Formula; Symmetry; System; Theory; Remark; Result
(110) Rb₂CdZn₂O₄ surface; C2/m; 6.5 Å thick film; HSE06; doubtful: the cells may differ in a second way, such as a distortion that only some of them made, so their differences needn't come from the stated change; average nearest-neighbor distance 2.100 angstrom
(001) BaIr₄Ge₆ surface; I-42m; 9.0 Å thick film; r²SCAN; -; "average nearest-neighbor distance 2.524 angstrom; z_max − z_min of the slab's atomic positions 8.238 angstrom; shortest interatomic distance 2.374 angstrom"
(101) CaY₂As₂ surface; P4/mbm; 10.5 Å thick film; r²SCAN; -; "average nearest-neighbor distance 2.824 angstrom; z_max − z_min of the slab's atomic positions 9.682 angstrom; shortest interatomic distance 2.714 angstrom"
CoPd2; I4/mmm; (001) surface, 5.5 Å film; r²SCAN; -; "average nearest-neighbor distance 2.603 angstrom; z_max − z_min of the slab's atomic positions 3.528 angstrom; shortest interatomic distance 2.603 angstrom"
(100) Hf₂PdGe₂ surface; P4/mbm; 9.8 Å thick film; r²SCAN; -; "average nearest-neighbor distance 2.608 angstrom; z_max − z_min of the slab's atomic positions 8.795 angstrom; shortest interatomic distance 2.484 angstrom"
Ti4RuAlN2; P-6m2; (11-20) surface, 4.4 Å film; r²SCAN; -; "average nearest-neighbor distance 2.152 angstrom; z_max − z_min of the slab's atomic positions 2.888 angstrom; shortest interatomic distance 1.926 angstrom"
Cu2SiSe4; I-42m; (101) surface, 14.2 Å film; r²SCAN; -; "average nearest-neighbor distance 2.299 angstrom; z_max − z_min of the slab's atomic positions 13.33 angstrom; shortest interatomic distance 2.247 angstrom"
CrB; Cmcm; (100) surface, 8.7 Å film; PBEsol; -; "average nearest-neighbor distance 1.931 angstrom; z_max − z_min of the slab's atomic positions 7.214 angstrom; shortest interatomic distance 1.726 angstrom"
(11-20) Nb₄AlC₂P surface; P-6m2; 7.9 Å thick film; r²SCAN; -; "average nearest-neighbor distance 2.252 angstrom; z_max − z_min of the slab's atomic positions 7.058 angstrom; shortest interatomic distance 2.066 angstrom"
(10-10) ZrNi₂Sn surface; P6₃/mmc; 11.0 Å thick film; r²SCAN; -; "average nearest-neighbor distance 2.505 angstrom; z_max − z_min of the slab's atomic positions 9.415 angstrom; shortest interatomic distance 2.305 angstrom"
(110) Ag₃Cu₇ surface; P4mm; 7.7 Å thick film; r²SCAN; -; "average nearest-neighbor distance 2.505 angstrom; z_max − z_min of the slab's atomic positions 6.171 angstrom; shortest interatomic distance 2.392 angstrom"
(110) LiZrRhSn surface; F-43m; 4.5 Å thick film; r²SCAN; -; "average nearest-neighbor distance 2.569 angstrom; z_max − z_min of the slab's atomic positions 5.164 angstrom; shortest interatomic distance 2.413 angstrom"
CrCu8; I4/mmm; (110) surface, 10.8 Å film; r²SCAN; -; "average nearest-neighbor distance 2.503 angstrom; z_max − z_min of the slab's atomic positions 8.999 angstrom; shortest interatomic distance 2.480 angstrom"
(111) Mg₃Ga surface; Pm-3m; 10.0 Å thick film; r²SCAN; -; "average nearest-neighbor distance 2.997 angstrom; z_max − z_min of the slab's atomic positions 7.679 angstrom; shortest interatomic distance 2.966 angstrom"
(111) fluorite-type AuGa₂ surface; -; 10.5 Å thick film; r²SCAN; -; "average nearest-neighbor distance 2.636 angstrom; z_max − z_min of the slab's atomic positions 8.748 angstrom; shortest interatomic distance 2.619 angstrom"
LaTeSe2O; P4/nmm; (100) surface, 4.1 Å film; r²SCAN; -; "average nearest-neighbor distance 2.427 angstrom; z_max − z_min of the slab's atomic positions 4.769 angstrom; shortest interatomic distance 2.274 angstrom"
La2C2O; C2/c; (010) surface, 4.3 Å film; PBEsol; -; "average nearest-neighbor distance 1.922 angstrom; z_max − z_min of the slab's atomic positions 2.111 angstrom; shortest interatomic distance 1.331 angstrom"
SrMg2Ag4; -; (100) film, about 11 Å thick (on the ordered crystal's own axes), with Pd for the outermost Ag; PBEsol; -; "average nearest-neighbor distance 2.764 angstrom; thickness between the outermost atoms 9.370 angstrom; distance from a substituted site to the nearest host atom in the film 2.588 angstrom"
(10-10) KSrBi surface; P6₃/mmc; 5.1 Å thick film; r²SCAN; -; "average nearest-neighbor distance 3.408 angstrom; z_max − z_min of the slab's atomic positions 3.643 angstrom; shortest interatomic distance 3.280 angstrom"
(11-20) Zr₃MoAl₂N₂ surface; P3m1; 4.8 Å thick film; r²SCAN; -; "average nearest-neighbor distance 2.264 angstrom; z_max − z_min of the slab's atomic positions 3.306 angstrom; shortest interatomic distance 2.018 angstrom"
(110) YTaN₂O surface; Pmc2₁; 9.4 Å thick film; HSE06; -; "average nearest-neighbor distance 2.005 angstrom; z_max − z_min of the slab's atomic positions 10.05 angstrom; shortest interatomic distance 1.862 angstrom"
(110) LiZrRhPb surface; F-43m; 6.9 Å thick film; r²SCAN; -; "average nearest-neighbor distance 2.691 angstrom; z_max − z_min of the slab's atomic positions 7.318 angstrom; shortest interatomic distance 2.663 angstrom"
(110) RhNiCuZn surface; F-43m; 8.2 Å thick film; r²SCAN; -; "average nearest-neighbor distance 2.495 angstrom; z_max − z_min of the slab's atomic positions 6.589 angstrom; shortest interatomic distance 2.481 angstrom"
(100) Ti₆CN₂O₃ surface; C2/m; 19.1 Å thick film; r²SCAN; -; "average nearest-neighbor distance 2.086 angstrom; z_max − z_min of the slab's atomic positions 17.36 angstrom; shortest interatomic distance 2.020 angstrom"